DFT results

Crystal & System & Theory & Remark & Result \\
\hline
O-site Cl dopant in amorphous InGaZnO (In/Ga/Zn = 10/1/1) & oxygen site, nearest neighbors in the defect-free cell: Zn 1.97 Å, In 2.13 Å, Ga 2.15 Å, In 2.21 Å & HISS & a learned potential made the glass; not checked against measurements; one site in one model & O-vacancy filling reaction energy vs. ½Cl$_{2}$ (q$_{empty}$ = +2, q$_{filled}$ = +1, E$_{F}$ at CBM, favorable below zero) -2.04 eV \\
O-site F dopant in amorphous InGaZnO (In/Ga/Zn = 2/3/1) & O site, d(Ga–O) = 1.84, 1.85 Å and d(In–O) = 2.16 Å in the defect-free cell & HSE06 (relaxed in HSE06) & a learned potential made the glass; not checked against measurements; one site in one model & O-vacancy filling reaction energy vs. ½F$_{2}$ (q$_{empty}$ = 0, q$_{filled}$ = +1, E$_{F}$ at CBM, favorable below zero) -4.19 eV; O-vacancy filling reaction energy vs. ½F$_{2}$ (q$_{empty}$ = +2, q$_{filled}$ = +1, E$_{F}$ at CBM, favorable below zero) -4.69 eV \\
O-site F dopant in amorphous InGaZnO (In/Ga/Zn = 5/1/6) & original O-site coordination: 1 Ga + 2 In at 1.84, 2.06 and 2.16 Å, respectively & r2SCAN & a learned potential made the glass; not checked against measurements; one site in one model; includes a lasting rearrangement of the glass & O-vacancy filling reaction energy vs. ½F$_{2}$ (q$_{empty}$ = 0, q$_{filled}$ = +1, E$_{F}$ at CBM, favorable below zero) -4.00 eV; O-vacancy filling reaction energy vs. ½F$_{2}$ (q$_{empty}$ = +2, q$_{filled}$ = +1, E$_{F}$ at CBM, favorable below zero) -4.21 eV \\
N on O's site in amorphous In2O3 & at an O site originally bonded to In at 2.09 Å, In at 2.14 Å, In at 2.21 Å, In at 2.27 Å & r2SCAN & a learned potential made the glass; not checked against measurements, and a related check on crystals missed; one site in one model & O-vacancy filling reaction energy vs. ½N$_{2}$ (q$_{empty}$ = 0, q$_{filled}$ = -1, E$_{F}$ at CBM, favorable below zero) 1.27 eV; O-vacancy filling reaction energy vs. ½N$_{2}$ (q$_{empty}$ = +2, q$_{filled}$ = -1, E$_{F}$ at CBM, favorable below zero) 2.13 eV \\